Within r2SCAN on r2SCAN+rVV10 geometries, a surface Ir atom (bonded to 9 Ir, and to Al of the adsorbate; level with the adsorbate-free surface's top heavy atom) beside intact adsorbed AlMe2Cl on bare Ir(111) (coverage 0.98 per nm²) (remark: partly dissociated, with a bond stretched by over 18%) is found to have a Bader charge of Ir (ground state) of -0.54 e and a Bader charge of Ir (with the core hole, counting its charge) of -0.64 e.